Computed values

Calculations on LiSn2B4 (Amm2) with r2SCAN+rVV10 (remark: doubtful) yield a density of states within about 0.2 eV of the Fermi level of 0.292 states/eV per atom.
Calculations on tetragonal tantalum niobium nitride Ta3Nb4N7 (I4/mmm, No. 139) (-3% biaxial strain in (001), no Poisson relaxation) with optB88-vdW yield a density of states within about 0.4 eV of the Fermi level of 0.430 states/eV per atom.
With DFT-PBEsol, we obtain for trigonal yttrium magnesium selenide Y2MgSe4 (P3m1, No. 156) (under 1.5 GPa pressure) a calculated smallest direct gap of 0.631 eV.
With hybrid DFT (HSE06), we obtain for trigonal Mn2OTe (P3m1, No. 156) a calculated band gap of 0.0 eV.
With MACE-MPA-0 (machine-learned potential), we obtain for rhombohedral zirconium titanium niobium nitride Zr4Ti2NbN7 (R-3m, No. 166) ((0001) biaxial strain, ε = -1%) an energy relative to the unstrained cell of 2.724 meV/atom and a mean in-plane stress, positive in tension of -3.899 GPa.
Calculations on orthorhombic PbHg4SiP4 (Amm2, No. 38) (under 1 GPa pressure) with PET-MAD-S 1.6 (machine-learned potential) (remark: doubtful: it relaxed to a cell whose proportions differ from the given one's by over 8%) yield a volume of 23 Å³/atom.
Calculations on orthorhombic Mo2Hf2CN (Cmmm, No. 65) (+3% biaxial strain in (010), no Poisson relaxation) with DFT-PBEsol yield a density of states within about 0.2 eV of the Fermi level of 0.661 states/eV per atom, an energy relative to the unstrained cell of 43.72 meV/atom and a mean in-plane stress, positive in tension of 15.85 GPa.
With GFN1-xTB (tight binding), we obtain for WMoSe4 (P-6m2) (+2% biaxial strain in the (0001) plane) (remark: doubtful: it relaxed to a cell whose proportions differ from the given one's by over 8%) a hole mass (harmonic mean over directions) of 0.600 m_e, an energy relative to the unstrained cell of 8.307 meV/atom and a mean in-plane stress, positive in tension of 3.321 GPa.